{"compound": "α-PdCl2(110)", "system": "reaction Pd(PMe3)* + PMe3(g) → Pd(PMe3)2* at a top Pd atom (originally bonded to 4 Cl), 1.55 nm² cell", "method": "rev-vdW-DF2//r2SCAN+rVV10", "remark": "not checked against measurements; a state may be metastable", "ligand-uptake reaction energy [eV]": -1.53}
{"compound": "SnF4(001) slab", "system": "reaction Sn(CH3COO)3* + F* + CH3COOH(g) → Sn(CH3COO)4* + HF(g) at a top Sn atom (originally bonded to 6 F), periodic surface cell, 1.65 nm² in area", "method": "rev-vdW-DF2//r2SCAN+rVV10", "remark": "not checked against measurements", "ligand-uptake reaction energy [eV]": -0.12}
{"compound": "fluorinated monoclinic ZrO2(-111), with 18.0 F per nm²", "system": "reaction Zr(hfac)2* + F* + Hhfac(g) → Zr(hfac)3* + HF(g) at a top Zr atom (originally bonded to 6 F; already out on the surface, 6.4 Å from its lattice site), in a rebuilt form of the surface, 1.33 nm² cell", "method": "ωB97M-V//r2SCAN+rVV10", "remark": "not checked against measurements; crowded by its periodic images; the surface has many rebuilt forms, and lower ones may exist; the surface is metastable, as it has a lower form", "ligand-uptake reaction energy [eV]": 0.03}
{"compound": "NiCl2(10-14) with an extra NiCl2 formula unit", "system": "reaction Ni* + Cl* + HI(g) → NiI* + HCl(g) at the added Ni atom (originally bonded to 4 Cl), periodic surface cell, 1.44 nm² in area", "method": "r2SCAN+rVV10", "remark": "not checked against measurements", "ligand-uptake reaction energy [eV]": -0.32}